When B1 rubidium chloride (under 0.5 GPa pressure) is calculated with r2SCAN, the calculated minimum vertical band gap is 5.646 eV. When RbCl (Fm-3m) at ambient pressure is measured, the band gap is 8.3 eV.
When InAl3P2Sb2 (R3m) is calculated with r2SCAN, the unit cell dimension a is 4.196 Å, the cell length c is 41.09 Å, the volumetric mass density is 3.985 g/cc and the average distance from each atom to its closest neighbor is 2.485 Å.
When MoSeTe (P-6m2) is calculated with rev-vdW-DF2, the cell volume per atom is 22.8 Å3/atom.
When BaSrMgReO6 (F-43m) (-1.5% uniaxial strain along [001]) is calculated with PET-OMat-S (machine-learned potential), the E(ε) − E(0) is 1.363 meV per atom and the uniaxial stress σ (positive in tension) is -2.280 GPa.